DFT results

compound  space group  theory  heat of formation [eV/atom]  lab value
orthorhombic HfRhZn  Pnma  r²SCAN+rVV10  -0.66  -
HAsO3  P21/c  hybrid DFT (HSE06)  -1.07  -
CaSc2O4  Pnma  r²SCAN+rVV10  -3.77  -
triclinic Ag$_{10}$Si$_{4}$O$_{13}$  P$\bar{1}$  r²SCAN+D4  -1.44  -
Nb10C7  C2/m  DFT (r2SCAN)  -0.61  -
cubic PbSe$_{2}$  Fd$\bar{3}$m  DFT (r2SCAN)  -0.11  -
rhombohedral La$_{4}$Mg$_{3}$Sn  R$\bar{3}$m  DFT (r2SCAN)  -0.33  -
trigonal HfZr$_{2}$N$_{3}$  P$\bar{3}$m1  DFT (r2SCAN)  -1.92  -
orthorhombic Mn$_{2}$Pt$_{5}$Zn  Pbam  DFT (r2SCAN)  -0.60  -
tetragonal HfSn$_{2}$O$_{4}$  P4$_{2}$/mbc  r²SCAN+rVV10  -2.40  -
Ag2CuGaO4  P2/m  r²SCAN+U  -1.00  -
monoclinic B$_{4}$C  Cm  DFT (r2SCAN)  -0.13  B4C (R-3m): formation enthalpy -71.1 kJ/mol (298.15 K)